First-principles data

Co incorporated on the Ir sublattice in D019 WIr3 (1 out of 18) was studied in r2SCAN+rVV10, where its DOS near E_F (about ±0.4 eV) equals 0.563 states/eV per atom.
LaYGeSe(11-20) (R3m, rhombohedral) (thickness t = 4.2 Å) was studied in PBEsol, where its ionisation energy equals 3.51 eV.
NbVC (P3m1, trigonal) was studied in r2SCAN+SOC, where its DOS near E_F (about ±0.4 eV) equals 0.524 states/eV per atom.
A neutral Ag monovacancy in Sc4Ir3Ag (P4/mmm, tetragonal) (32-atom supercell) was studied in PBEsol (remark: doubtful), where its DOS near E_F (about ±0.4 eV) equals 0.503 states/eV per atom.
Nb incorporated on the Zr sublattice in ZrPdNiSn (F-43m, cubic) (1 out of 8) was studied in r²SCAN (remark: doubtful), where its energy of substitution equals 1.39 eV.
LaRhPdSbAs(100) (P4/nmm, tetragonal) (thickness t = 8.9 Å) was studied in HSE06, where its calculated band gap equals 0.00 eV.
Within r²SCAN, Ca2Cu3O5(100) (Cmmm, orthorhombic) (thickness t = 5.8 Å) is found to have a vacuum work function of 4.24 eV.
A neutral Se monovacancy (site 3 of 6) in β-KP2SbSe6 (40-atom cell, μ_i = μ_i(pure element)) was studied in r²SCAN, where its formation energy E_f equals 1.08 eV.
Within PBEsol, pentavanadium octasulfide (V5S8) (C2/m, monoclinic) is found to have a cell volume per atom of 15.5 Å³/atom.
Fe incorporated on the W sublattice (site 1 of 2) in NbW3Se8 (Imm2, orthorhombic) (1 out of 6) was studied in MACE-MPA-0 (machine-learned potential) (remark: doubtful: it includes the strain energy of another functional's geometry), where its energy of substitution equals 1.33 eV.
Ba incorporated on the K sublattice (site 3 of 3) in K3TaNb2O9 (Pm, monoclinic) (1 out of 6) was studied in r2SCAN+SOC, where its calculated largest E_g near the Fermi energy equals 1.914 eV and its calculated E_gap (HOMO-LUMO) equals 0.000 eV.
Within r²SCAN, Sb incorporated on the W sublattice in WAl5 (P6322, hexagonal) (1 out of 8) is found to have a DOS near E_F (about ±0.4 eV) of 0.303 states/eV per atom.
Within rVV10+U, tetragonal scheelite bismuth vanadium tetraoxide (I41/a, tetragonal) is found to have a calculated largest E_g near the Fermi energy of 2.396 eV and a calculated E_gap (HOMO-LUMO) of 2.396 eV.
As incorporated on the Si sublattice (site 2 of 3) in Sr2Pd3ZnSi4 (P-4m2, tetragonal) (dopant: As, 12.5%) was studied in r²SCAN, where its lattice constant a equals 4.309 angstrom, its c lattice constant equals 10.13 angstrom, its ⟨d⟩ from the doped site to its 4 NNs equals 2.550 angstrom and its per-atom volume change ΔV/V_0 equals 1.361 %.
Within SevenNet-l3i5 (machine-learned potential), a neutral O monovacancy in rutile ruthenia (supercell of 24 atoms, under oxygen-rich conditions) is found to have a formation energy E_f of 3.38 eV.
Within HSE06+D3(BJ), MgV2O2F8 (C2/m, monoclinic) (remark: doubtful: it includes the strain energy of another functional's geometry) is found to have a heat of formation of -2.94 eV atom⁻¹.
Bi incorporated on the In sublattice in yttrium indate (YInO3) (P63cm, hexagonal) (1 out of 6) was studied in HSE06, where its energy of substitution equals 2.14 eV.
TaVMo(100) (P4/nmm, tetragonal) (thickness t = 4.7 Å) was studied in r²SCAN, where its γ_surf equals 3.09 J m-2.
A (110)-oriented film of Ca2PdAu (t ≈ 10 Å, outermost Ca atoms replaced with Mg) was studied in PBEsol (remark: doubtful), where its DOS near E_F (about ±0.2 eV) equals 0.399 states/eV per atom.
CuSbSe(100) (Pmn21, orthorhombic) (thickness t = 9.6 Å) was studied in v2-sregTM, where its vacuum work function equals 4.70 eV.
Within r²SCAN, SrCa3Hf4Sb8 (R-3m, rhombohedral) is found to have a heat of formation of -0.90 eV atom⁻¹.
Within HISS, ScZrTe(101) (P4/nmm, tetragonal) (thickness t = 10.9 Å) (remark: doubtful: it includes the strain energy of another functional's geometry) is found to have a γ_surf of 1.51 J m-2.
Al incorporated on the Nb sublattice (6-fold site) in Nb3B2 (P4/mbm, tetragonal) (1 out of 18) was studied in r2SCAN+D3(BJ)-ATM, where its DOS near E_F (about ±0.4 eV) equals 0.322 states/eV per atom.
Within r²SCAN, wolframite-type gallium orthoniobate(001) (thickness t = 12.4 Å) is found to have a calculated minimum direct band gap of 3.113 eV.
Sc4ZrRh5 (P4/mmm, tetragonal) was studied in r²SCAN (remark: doubtful), where its DOS near E_F (about ±0.2 eV) equals 0.455 states/eV per atom.
Within r2SCAN+rVV10, V2OF4 (C2/c, monoclinic) (remark: doubtful) is found to have a CBM effective mass of 4.55 m_0.
CaCoNi2Ga4(11-20) (R-3m, rhombohedral) (thickness t = 10.0 Å) was studied in MACE-MPA-0 (machine-learned potential), where its γ_surf equals 1.08 J m-2.
A (010)-oriented film of CaPb2Te3 (t ≈ 10 Å, outermost Ca atoms replaced with Ba) was studied in HISS, where its electron affinity (EA) equals 2.88 eV.
Within r²SCAN, TiW3 (R-3m, rhombohedral) is found to have a DOS near E_F (about ±0.4 eV) of 0.792 states/eV per atom.
N incorporated on the O sublattice (site 6 of 6) in Sr2H3B5O11 (C2, monoclinic) (1 out of 22) was studied in LDA (remark: doubtful: it includes the strain energy of another functional's geometry), where its energy of substitution equals 5.34 eV.
Within PBEsol+SOC, Ce substituting for La (4-fold site) in La3NbO7 (Cmcm) (1 in 12) (remark: doubtful: the moment doesn't fit the electron count, so bands are partly filled on this k-mesh) is found to have a total spin magnetic moment of the cell of 0.734 μ_B, a maximum local spin moment of 0.679 μ_B and a maximum absolute m_orb over all atomic sites of 0.511 μ_B.
Au3Cu3Ga(0001) (P63/m, hexagonal) (thickness t = 6.7 Å) was studied in r²SCAN, where its mean nearest-neighbour (NN) spacing equals 2.601 angstrom, its film thickness t from the outermost nuclear positions equals 4.716 angstrom and its minimum interatomic distance equals 2.556 angstrom.